DFT results

MACE-MPA-0 (machine-learned potential) gives YAgNi (Imma) a bulk modulus of 85 GPa.

SevenNet-l3i5 (machine-learned potential) predicts that TaTi3Si4 (Pm) has a bulk modulus of 161 GPa.

PBEsol predicts that HfTiMoCu (P4mm) has a bulk modulus of 152 GPa.

PBEsol predicts that CuLuGe (#186) has a bulk modulus of 107 GPa.

PBEsol gives LaTaC2 (R-3m) a bulk modulus of 193 GPa.

rVV10 predicts that ReNbSeTe3 (#156) has a bulk modulus of 40 GPa.

LDA gives ordered Cs0.5Rb0.5MgCl3 (#225) a bulk modulus of 41 GPa.

PET-OMAD-S (machine-learned potential) gives Sc3HfTi2P6 (C2/m) a bulk modulus of 118 GPa.

HISS gives CrK2H5 (#123) (remark: not the ground state) a bulk modulus of 22 GPa.

PBEsol predicts that Ca2ZnAuN (P4/mmm) has a bulk modulus of 72 GPa.

PET-OMat-S (machine-learned potential) gives TiSi5C6 (#156) a bulk modulus of 195 GPa.

PBEsol gives ScCsTe2 (#160) a bulk modulus of 32 GPa.

HSE06+D3(BJ) predicts that Sn2GeS3Se3 (P3m1) has a bulk modulus of 43 GPa.

vdW-DF-cx gives TaAlBa2O6 (#225) a bulk modulus of 175 GPa.

MACE-MPA-0 (machine-learned potential) predicts that AlCd2LiO4 (#121) has a bulk modulus of 81 GPa.

PET-OMat-S (machine-learned potential) gives PdRuYSi2 (#119) a bulk modulus of 143 GPa.